formula; system; method; remark; result
Zr at the Σ9 (221)[1-10] symmetric tilt grain boundary in fcc Rh; one solute atom per 0.87 nm²; RPBE; only its sign in r2SCAN was checked against measurements; solute-induced change in the work of separation per solute atom in the Rice-Wang model, lowest-energy site on either fracture surface (negative = embrittling) -0.08 eV
C replacing Si at the Ru(0001)/C54 TiSi2(001) coincidence interface; 1 solute atom per 0.79 nm², 1:3 surface cell match, 29.9° rotation, Ru strained by 2% and 1.4%, a < b < c setting; r2SCAN meta-GGA; "this method missed its lab check; an idealized interface, with no sites tried inside the Ru; may depend strongly on the coverage; the conductor would break within itself first"; "change in ideal work of separation per segregant atom, Rice-Wang thermodynamic model, segregant on the TiSi2 fracture surface (negative if embrittling) -1.77 eV; change in work of separation per unit area, solute on the TiSi2 fracture surface -0.36 J/m^2"
substitutional Zn on the Rh site at the Σ3 (111)[1-10] symmetric tilt grain boundary of CsCl-type RhAl; solute coverage of one atom per 0.61 nm²; DFT (PBEsol); "not checked against measurements; the fracture surfaces are metastable"; solute-induced change in the work of separation per solute atom in the Rice-Wang model, lowest-energy site on either fracture surface (negative = embrittling) -1.23 eV
W_Ru substitution at the CSL Σ9 (221)[1-10] symmetric tilt boundary in RuAl (CsCl structure); solute coverage of one atom per 0.80 nm²; DFT (PBEsol); "not checked against measurements; the fracture surfaces are metastable"; solute-induced change in the work of separation per solute atom in the Rice-Wang model, lowest-energy site on either fracture surface (negative = embrittling) -0.88 eV
Cu(Ta) Σ11 (332)/[1-10] symmetric tilt grain boundary, fcc Cu host with Ta at the boundary; solute coverage of one atom per 1.20 nm²; DFT (PBEsol); only its sign in r2SCAN was checked against measurements; Rice-Wang change in work of separation per solute atom, solute left in its as-cleaved position (negative if embrittling) 0.78 eV
Cu occupying Ru sites at the coincidence-lattice interface of RuAl(110) against Ta-terminated TaN(0001) (WC structure); 1.51 nm² of interface per solute atom, surface cell ratio 6:10, relative rotation 24.7°, residual TaN strain 1.6% / -0.5%; DFT (PBEsol); "the same calculation in r2SCAN missed its lab check; an idealized interface, with no sites tried inside the TaN; the conductor would break within itself first"; change in ideal work of separation per segregant atom, Rice-Wang thermodynamic model, segregant on the RuAl fracture surface (negative if embrittling) -0.67 eV
Cl-for-Si substitution at the coincidence interface of O-terminated α-quartz SiO2(0001) on tetragonal MoSi2(110); 1.59 nm² of interface per solute atom, surface cell ratio 9:7, relative rotation 19°, residual SiO2 strain 4.4% / 4%; r2SCAN meta-GGA; "this method missed its lab check; an idealized interface, with no sites tried inside the SiO2; the partner has distorted; the fracture surfaces are metastable; the conductor would break within itself first; the bare oxygen-rich face may have a lower form"; "change in ideal work of separation per segregant atom, Rice-Wang thermodynamic model, segregant on the MoSi2 fracture surface (negative if embrittling) -2.15 eV; change in work of separation per unit area, solute on the MoSi2 fracture surface -0.22 J/m^2"
Ru occupying Si sites at the coincidence-lattice interface of tetragonal WSi2(110) against Ti-terminated TiN(111); 0.71 nm² of interface per solute atom, surface cell ratio 4:9, relative rotation 0.2°, residual TiN strain 1.2% / 0.4%; DFT (PBEsol); "the same calculation in r2SCAN missed its lab check; an idealized interface, with no sites tried inside the TiN; the conductor would break within itself first"; change in ideal work of separation per segregant atom, Rice-Wang thermodynamic model, segregant on the TiN fracture surface (negative if embrittling) 1.25 eV
interfacial Ag at coincident Mo(110)/Ru(0001); areal solute density 1/1.05 nm⁻², commensurate 15:16 surface cells, θ = 24.7°, ε(Ru) = 3%, 0.9%; r2SCAN meta-GGA; "this method missed its lab check; an idealized interface, with no sites tried inside the Ru"; "Rice-Wang embrittlement energy per solute atom, signed negative for embrittlers and positive for cohesion enhancers, solute ending up on the Ru fracture surface -1.16 eV; segregation-induced change in ideal work of fracture per unit area, solute ending up on the Ru fracture surface -0.18 J/m^2"
Sn at the (11-24)[1-100] symmetric tilt grain boundary in hcp Ru; one solute atom per 0.65 nm²; r2SCAN meta-GGA; "only its sign was checked against measurements; the host has moments that may be an artifact"; "solute-induced change in the work of separation per solute atom in the Rice-Wang model, lowest-energy site on either fracture surface (negative = embrittling) -2.03 eV; areal change in separation energy caused by the solute, for the most favorable site on either fracture surface -0.50 J/m^2"
Pd at the coincidence interface of Rh(111) with Ti-terminated TiN(111); one solute atom per 1.00 nm², matched at 16:13 surface cells, rotated by 13.9°, TiN strained by -0.4% and -0.4%; r2SCAN meta-GGA; "this method missed its lab check; an idealized interface, with no sites tried inside the TiN; the conductor would break within itself first"; "change in ideal work of separation per segregant atom, Rice-Wang thermodynamic model, segregant on the TiN fracture surface (negative if embrittling) -0.79 eV; change in work of separation per unit area, solute on the TiN fracture surface -0.13 J/m^2"
substitutional Zn on the Ir site at the Σ3 (112)[1-10] symmetric tilt grain boundary of CsCl-type IrAl; solute coverage of one atom per 0.88 nm²; RPBE; not checked against measurements; solute-induced change in the work of separation per solute atom in the Rice-Wang model, lowest-energy site on either fracture surface (negative = embrittling) -1.48 eV
substitutional As on an Si site at the coincidence interface between tetragonal MoSi2(110) and TiN(001); 1.06 nm² of interface per solute atom, surface cell ratio 6:12, relative rotation 1.7°, residual TiN strain 2.7% / -3.8%; RPBE; "the same calculation in r2SCAN missed its lab check; an idealized interface, with no sites tried inside the TiN"; change in ideal work of separation per segregant atom, Rice-Wang thermodynamic model, segregant on the TiN fracture surface (negative if embrittling) 1.09 eV
V-doped Σ11 (332)[1-10] symmetric tilt grain boundary in bcc Mo; solute coverage of one atom per 0.93 nm²; r2SCAN meta-GGA; only its sign was checked against measurements; "solute-induced change in the work of separation per solute atom in the Rice-Wang model, lowest-energy site on either fracture surface (negative = embrittling) -0.19 eV; areal change in separation energy caused by the solute, for the most favorable site on either fracture surface -0.03 J/m^2"
substitutional Al on the Si site at the Si-terminated CoSi2(111)/β-Si3N4(0001) coincidence interface; 0.49 nm² of interface per solute atom, surface cell ratio 4:1, relative rotation 0°, residual Si3N4 strain -1.2% / -1.2%; RPBE; "the same calculation in r2SCAN missed its lab check; an idealized interface, with no sites tried inside the Si3N4; depends on the coverage, as the cell is narrow; the fracture surfaces are metastable; holds only for this coverage, as the guest rebuilds the face; includes a transfer of charge that parted faces wouldn't have"; change in ideal work of separation per segregant atom, Rice-Wang thermodynamic model, segregant on the Si3N4 fracture surface (negative if embrittling) 0.02 eV
Re at the Mo(110)/bilayer graphene coincidence interface; solute density one per 1.12 nm², 16:22 coincidence cell, 6.2° rotation, graphene strained by -0.1% and -2.6%; r²SCAN+rVV10; "the same calculation in r2SCAN missed its lab check; an idealized interface, with no sites tried inside the graphene"; "Rice-Wang embrittlement energy per solute atom, signed negative for embrittlers and positive for cohesion enhancers, solute ending up on the Mo fracture surface 0.05 eV; segregation-induced change in ideal work of fracture per unit area, solute ending up on the Mo fracture surface 0.01 J/m^2"
interfacial N at coincident Cu(111)/Mo(110); areal solute density 1/1.11 nm⁻², commensurate 10:8 surface cells, θ = 5.3°, ε(Mo) = 0.3%, -1.7%; r2SCAN meta-GGA; "this method missed its lab check; an idealized interface, with no sites tried inside the Mo; the conductor would break within itself first"; "Rice-Wang embrittlement energy per solute atom, signed negative for embrittlers and positive for cohesion enhancers, solute ending up on the Mo fracture surface -1.55 eV; segregation-induced change in ideal work of fracture per unit area, solute ending up on the Mo fracture surface -0.22 J/m^2"
substitutional Mg on the Al site at the coincidence-site interface of Al-terminated θ-CuAl2(001) and TiN(001); 0.72 nm² of interface per solute atom, surface cell ratio 1:4, relative rotation 0°, residual TiN strain 0.3% / 0.3%; r2SCAN meta-GGA; "this method missed its lab check; an idealized interface, with no sites tried inside the TiN"; "change in ideal work of separation per segregant atom, Rice-Wang thermodynamic model, segregant on the CuAl2 fracture surface (negative if embrittling) -0.32 eV; change in work of separation per unit area, solute on the CuAl2 fracture surface -0.07 J/m^2"
Ag-doped coincidence interface between Ru(0001) and Ti(0001); areal solute density 1/1.01 nm⁻², commensurate 16:13 surface cells, θ = 13.9°, ε(Ti) = 2.2%, 2.2%; RPBE; "the same calculation in r2SCAN missed its lab check; an idealized interface, with no sites tried inside the Ti; a lower structure may exist; the conductor would break within itself first"; Rice-Wang embrittlement energy per solute atom, signed negative for embrittlers and positive for cohesion enhancers, solute ending up on the Ti fracture surface -1.61 eV
Zn at the Σ5 (310)[001] symmetric tilt grain boundary in fcc Al; one solute atom per 1.01 nm²; RPBE; only its sign in r2SCAN was checked against measurements; solute-induced change in the work of separation per solute atom in the Rice-Wang model, lowest-energy site on either fracture surface (negative = embrittling) -0.23 eV
C substituting for Si at the coincidence interface of Si-terminated CoSi2(111) with N-terminated wurtzite AlN(000-1); one solute atom per 1.10 nm², matched at 9:13 surface cells, rotated by 13.9°, AlN strained by 0.7% and 0.7%; DFT (PBEsol); "the same calculation in r2SCAN missed its lab check; an idealized interface, with no sites tried inside the AlN; may depend strongly on the coverage; the conductor would break within itself first; includes a transfer of charge that parted faces wouldn't have"; change in ideal work of separation per segregant atom, Rice-Wang thermodynamic model, segregant on the AlN fracture surface (negative if embrittling) -3.07 eV
copper substituting for nickel at the coincidence interface of NiAl(110) with two graphene layers; solute density one per 1.04 nm², 9:20 coincidence cell, 30° rotation, graphene strained by 0.8% and -1.2%; r²SCAN+rVV10; "the same calculation in r2SCAN missed its lab check; an idealized interface, with no sites tried inside the graphene"; "change in ideal work of separation per segregant atom, Rice-Wang thermodynamic model, segregant on the NiAl fracture surface (negative if embrittling) 0.00 eV; change in work of separation per unit area, solute on the NiAl fracture surface 0.00 J/m^2"
Au(B) Σ11 (113)/[1-10] symmetric tilt grain boundary, fcc Au host with B at the boundary; solute coverage of one atom per 0.71 nm²; r2SCAN meta-GGA; only its sign was checked against measurements; "solute-induced change in the work of separation per solute atom in the Rice-Wang model, lowest-energy site on either fracture surface (negative = embrittling) -0.54 eV; areal change in separation energy caused by the solute, for the most favorable site on either fracture surface -0.12 J/m^2"
ruthenium segregated at the Ir(111)∥TiN(001) coincidence interface; 1.02 nm² of interface per solute atom, surface cell ratio 16:11, relative rotation 4.3°, residual TiN strain 3.6% / 0.3%; DFT (PBEsol); "the same calculation in r2SCAN missed its lab check; an idealized interface, with no sites tried inside the TiN"; change in ideal work of separation per segregant atom, Rice-Wang thermodynamic model, segregant on the TiN fracture surface (negative if embrittling) 3.47 eV